DFT results

Within PBEsol, gamma-WO3 (biaxially strained by -1% in the (001) plane) (remark: doubtful) is found to have a mean electron mass of 0.43 electron masses. Experiment gives unstrained WO3 (P21/c) an electron mass of 0.9 m_e (298 K, approximate value). CdZnS2 (P3m1) (+4.5% biaxial strain in the (0001) plane) was studied in PBEsol, where its mean electron mass equals 0.12 electron masses. WMo3S8 (Pmm2) (biaxially strained by -2% in the (010) plane) was studied in PBE+D3(BJ) (remark: doubtful), where its mean electron mass equals 0.66 electron masses. MgCl2 (P42/mnm) was studied in PBE, where its mean electron mass equals 0.37 electron masses.